r2SCAN meta-GGA predicts that an O atom (bonded to 1 In, 1 Ga and 1 Zn; 3.26 Å from the defect) at an O vacancy (charge +2; the missing O was bonded to 1 In and 3 Zn; nearest metals Zn at 2.0 Å, In at 2.2 Å, Zn at 2.4 Å, Zn at 2.7 Å and Zn at 3.3 Å) in a-InGaZnO4 (remark: not checked against measurements; a learned potential made the glass; includes a lasting rearrangement of the glass; without the cell's charged background, about 0.2 eV higher per unit of positive charge; with the core hole its sign may differ) has an initial-state ΔBE(O 1s) vs. the O mean in the defect-free film of -0.20 eV and an initial-state O 1s core-level binding energy shift relative to the same atom in the defect-free structure of -0.21 eV.
RPBE//rev-vdW-DF2 gives the H-transfer step from adsorbed CH2C(O)CHC(CH)O to the Ru(10-11) surface, CH2C(O)CHC(CH)O* → CH2C(O)CHC(C)O* + H* an Ea from the adsorbed reactant of 0.21 eV.
HSE06 ΔSCF on r2SCAN+rVV10 geometries gives a surface Hf atom (bonded to 4 F and 4 O; 2.2 Å below the adsorbate-free surface's top heavy atom) beside intact adsorbed EtSH on fluorinated monoclinic HfO2(-111), with 18.3 F per nm² (coverage 0.76 per nm²) (remark: its lab check passed, but had no case like this; the surface is metastable, as it has a lower form; its calibration, in a metal, may not carry over; a bond of the surface opens; less sure for a transition metal in a compound) a Hf 4f7/2 binding energy (referenced to the vacuum level of the adsorbate-free surface, calibrated to one measured line) of 24.89 eV.
harmonic transition-state theory on RPBE//rev-vdW-DF2 gives the reaction Ti(cyclo[CCHCHCHCH])* → Ti* + cyclo[CCHCHCHCH]* on Si-terminated C49-TiSi2(021) (axes a < c < b) a log10 k_fwd (s⁻¹) at 200 °C of -7.6, a log10 k_fwd (s⁻¹) at 300 °C of -4.0, a log10 k_fwd (s⁻¹) at 400 °C of -1.4 and a base-10 logarithm of the per-site reverse rate constant in s⁻¹ at 300 °C and unit coverages of 9.7.
RPBE//rev-vdW-DF2 gives the reaction Mo(CH3C(CH2)(CH3)N)((CH3)3CN)(N(CH3)2)2* → Mo((CH3)3CN)(N(CH3)2)2* + CH3C(CH2)(CH3)N* on Si-terminated Mo3Si(110) an Ea from the adsorbed reactant of 1.35 eV.
scalar-relativistic r2SCAN predicts that the hafnium–gold neutral-atom pair in isolation (lowest state found, a positive value means Au is the positive end of the dipole) has a net electric dipole at a pair distance of 1 Å of -1.61 D, a net electric dipole at a pair distance of 1.1 Å of -1.97 D, a net electric dipole at a pair distance of 1.2 Å of -2.41 D, a net electric dipole at a pair distance of 1.3 Å of -2.85 D, a net electric dipole at a pair distance of 1.4 Å of -1.81 D and a net electric dipole at a pair distance of 1.5 Å of -2.21 D.
ωB97M-V//ωB97X-D3(BJ) predicts that the gas-phase dissociative electron attachment e⁻ + Ru(allyl)I(CO)3 → Ru(allyl)I(CO)2⁻ + CO (remark: not checked against measurements) has a thermochemical threshold at 0 K of -0.72 eV.
transition-state theory on ωB97M-V//r2SCAN+rVV10 with a CCSD(T) cluster correction gives the etch step (*Si)2(*SiH)SiH + HF(g) + HF(g) → (*Si)2(*SiH)SiF + HF(g) + H2(g) (HF replacing H, with a second HF as the proton's relay) on Si(100)-(2×1):H with one H on each dimer atom (cell area 1.18 nm²) (remark: r2SCAN+rVV10 missed its lab check on barriers) a log10(k/s⁻¹) from the adsorbed state at 25 °C of -13.7, a log10(k/s⁻¹) from the adsorbed state at 250 °C of -2.9 and a log10(k/s⁻¹) from the adsorbed state at 600 °C of 2.8.
ωB97M-V without VV10//ωB97X-D3(BJ) gives gaseous Mg(iPr-amd) (name: (N,N'-diisopropylacetamidinato)magnesium) an electric dipole moment of 2.47 D.
LC-ωPBE-D3(BJ)/SMD//B3LYP-D4 predicts that the aqueous cleavage of the Si-N bond of SiF3-N(SiH3)2 (a cluster model of silicon nitride) by water (helped by NH4⁺) (3 additional explicit H₂O, etchant at 1 mol L⁻¹, associative reaction path) (remark: this method missed its lab check; in ωB97M-V/SMD it lies below a neighboring minimum, so is no barrier from that side) has a ΔG(separated reactants → TS2) at 25 °C (H transfer) of 12.1 kJ mol⁻¹.
HSE06 hybrid DFT predicts that a free-standing 2H-MoS2 monolayer containing Mo_S next to V_S in the opposite S sublayer (remark: such sites, shapes and spins missed their lab check) has a total spin magnetization for charge state +1 of 1 μB and a total spin magnetization for charge state 0 of 2 μB.
r2SCAN+rVV10 predicts that monoclinic (P21/c) Hf0.5Zr0.5O2 (clamped to the polar phase's (111) plane at -1% biaxial strain, in its own lowest orientation, one quasi-random Hf16Zr16O64 cell) (remark: not checked against measurements; the monoclinic phase is strongly distorted) has a mean strain-clamped static permittivity, electronic plus ionic of 22.5, a static permittivity normal to the film at fixed strain, with its long axis at about 55° to the film's normal, its twofold axis at about 55° to the film's normal and the normal within its acute angle of 20.8, an ε∞ (mean) of 4.71, a smallest principal static relative permittivity, strain-clamped of 15.7, an intermediate principal value of the clamped static dielectric tensor of 22.0 and a largest principal low-frequency dielectric constant, clamped (fixed strain) of 29.9.